Calculated properties

Ca$_{3}$Ni$_{8}$In (R3m) by SevenNet-0 (machine-learned potential) => bulk modulus K 111 GPa